With r2SCAN, we obtain for tetragonal FeNi (P4mm) a density of states within about 0.2 eV of the Fermi level of 0.708 states/eV per atom, a spin polarisation near the Fermi level of -58.75 % and a largest spin moment on one atom of 2.921 μB. Measurements on Fe0.5Ni0.5 (alloy, Fm-3m) find an ordered moment of 2.54 μB (single crystal, for Fe, 300 K, disordered, neutron scattering). Calculations on monoclinic CoZnPt₂O₄ (P2/m) with PBE yield a density of states within about 0.2 eV of the Fermi level of 0.603 states/eV per atom. With PBE+D3(BJ), we obtain for tetragonal As₂OTe₂ (P4/nmm) (at 4 GPa) (remark: doubtful) a density of states within about 0.2 eV of the Fermi level of 0.138 states/eV per atom. Calculations on cubic WTl₂Cl₆ (Fm3̄m) with revPBE yield a density of states within about 0.2 eV of the Fermi level of 1.364 states/eV per atom. With PBE, we obtain for TaAlCSi (R3m) (on the lattice of ZrAlCSi) a density of states within about 0.2 eV of the Fermi level of 0.332 states/eV per atom and a mean Fermi velocity of 5.757 10⁵ m/s. With LDA, we obtain for tetragonal ordered PbSn₀.₅Ge₀.₅ (P4̄m2) (uniaxial [110] strain of -3%, laterally clamped) a density of states within about 0.2 eV of the Fermi level of 0.127 states/eV per atom, an energy relative to the unstrained cell of 5.769 meV/atom and a uniaxial stress, positive in tension of -1.981 GPa. Calculations on In2NSb (R3m) with PBEsol yield a density of states within about 0.2 eV of the Fermi level of 0.359 states/eV per atom and a mean Fermi velocity of 5.201 10⁵ m/s. With PBE, we obtain for SnSi3Ge4 (P3m1) (+0.5% biaxial strain in the (11-20) plane) a density of states within about 0.2 eV of the Fermi level of 0.028 states/eV per atom. Calculations on hexagonal ReNbS₂Se₂ (P6̄m2) with SCAN yield a density of states within about 0.2 eV of the Fermi level of 0.666 states/eV per atom. With PBE, we obtain for tetragonal PbSi₂Ge₃ (I4̄m2) (remark: doubtful) a density of states within about 0.2 eV of the Fermi level of 0.059 states/eV per atom. With PBEsol, we obtain for orthorhombic Pd₃TaTi₂Ge₃ (Amm2) ((100)-plane biaxial strain: +3%) a density of states within about 0.2 eV of the Fermi level of 0.561 states/eV per atom. With LDA (VWN), we obtain for Mo2Pt3Pd (Pmm2) (-1% biaxial strain in the (001) plane) a density of states within about 0.2 eV of the Fermi level of 0.598 states/eV per atom. Calculations on orthorhombic Ni₅PtFeMn (Pmmm) with PBEsol yield a density of states within about 0.2 eV of the Fermi level of 0.735 states/eV per atom, a spin polarisation near the Fermi level of -39.64 % and a largest spin moment on one atom of 3.401 μB. Calculations on fcc Ti with optB88-vdW yield a density of states within about 0.2 eV of the Fermi level of 1.701 states/eV per atom and a mean Fermi velocity of 3.499 10⁵ m/s. With PBEsol, we obtain for cubic AlOs₂V (Fm3̄m) a density of states within about 0.2 eV of the Fermi level of 0.279 states/eV per atom and a mean Fermi velocity of 3.661 10⁵ m/s. With r2SCAN, we obtain for monoclinic ordered W₀.₂₅Mo₀.₇₅N (C2/m) (uniaxial strain ∥ [010]: +1.5%) a density of states within about 0.2 eV of the Fermi level of 0.416 states/eV per atom, an energy relative to the unstrained cell of 3.440 meV/atom and a uniaxial stress, positive in tension of 7.515 GPa.